Computed values

With LDA (VWN), we obtain for TaN [P63mc] a computed electronic band gap of 0.00 eV. In the lab, TaN (ε, hexagonal, P-62m) shows a band gap of 0 eV (a metal, no gap).
With HSE03, we obtain for alpha-quartz silica [P3₁21, no. 152] (ε_biax = +2% in the (11-20) plane) a computed electronic band gap of 7.10 eV. Experiment gives unstrained SiO2 (quartz, P3121) a band gap of 9.0 eV (approximate).
With r²SCAN, we obtain for BaSrHfSnO₆ [P4/n, no. 85] a computed electronic band gap of 4.90 eV.
Calculations on the gadolinium yttrium telluride GdYTe₂ [P-6m2, no. 187] (ε_biax = +1.2% in the (11-20) plane) with GGA-PBEsol yield a computed electronic band gap of 0.00 eV.
With PBE+U, we obtain for magnesium cobaltite [Pmmn, no. 59] a computed electronic band gap of 2.12 eV.
With HSE06@PBE, we obtain for an atomically thin sheet of GST124 a computed electronic band gap of 0.67 eV.
With HSE, we obtain for AuSbO2 [R-3m] (on the lattice of AuAlO2) a computed electronic band gap of 0.00 eV.
With r2SCAN+SOC, we obtain for rock-salt lithium bromide [Fm-3m, no. 225] a computed electronic band gap of 5.70 eV. When it is measured, the band gap is 7.95 eV (NaCl structure).
Calculations on a sheet of FeOCl with r²SCAN yield a computed electronic band gap of 0.41 eV.
Calculations on gallium nitride with GW (G0W0 from PBEsol) yield a computed electronic band gap of 2.85 eV. When it is measured, the band gap is 3.44 eV (direct).
With GW (G0W0 from PBE), we obtain for In₂SeS [P6₃mc, no. 186] a computed electronic band gap of 1.21 eV.
With HSE, we obtain for InAlAsSb [Pmm2, no. 25] (ε_biax = +1% in the (001) plane) a computed electronic band gap of 0.58 eV.
Calculations on IrCoCu2Al4 [Cmm2] (+0.75% uniaxial strain along [010]) with r²SCAN yield a computed electronic band gap of 0.00 eV.
With GGA-PBE, we obtain for cubic perovskite strontium stannate (at 4 GPa) a computed electronic band gap of 1.43 eV. Experimentally, SrSnO3 (orthorhombic, Pnma) at ambient pressure has an optical gap of 3.88 eV (powder, UV-Vis reflectance).
With GW (G0W0 from PBE), we obtain for the potassium sodium chloride K₂NaCl₃ [P-3m1, no. 164] (under biaxial strain of +2.4% in the (0001) plane, other dimensions fixed) a computed electronic band gap of 7.71 eV.
With GGA-PBEsol, we obtain for the barium aluminum ruthenium oxide BaAl₂RuO₆ [R32, no. 155] a computed electronic band gap of 0.00 eV.